Simulation summary

A surface W atom (bonded to 10 W, and to 2 C of the adsorbate; level with the adsorbate-free surface's top heavy atom; one of 2 alike) beside intact adsorbed RuCp2 on clean W(110) (surface coverage 0.88 nm⁻²) was studied in PBEsol ΔSCF on r²SCAN+rVV10 geometries (remark: its lab check passed, but had no case like this; partly dissociated, with a bond stretched by over 18%), where its W 4f7/2 core-level binding energy (CLBE, Fermi-level reference, aligned to one measured peak) equals 31.10 eV and its W 4f7/2 chemical shift referenced to the substrate's own W 4f7/2 line equals -0.30 eV.